Calculated properties

Within PBE, a sheet of GeSnSSe3 (on the lattice of TiSnSSe3) (remark: doubtful) is found to have an electron affinity of 5.60 eV.
A sheet of Tl2Se was studied in HSE06@PBE, where its electron affinity equals 2.97 eV.
Within MS2, an ultrathin sheet of SnTi<sub>2</sub>ZrS<sub>8</sub> (+1% in-plane biaxial strain) is found to have an electron affinity of 5.76 eV.
Within HSE06@PBE, a sheet of InTe (on the lattice of InSe) is found to have an electron affinity of 3.53 eV.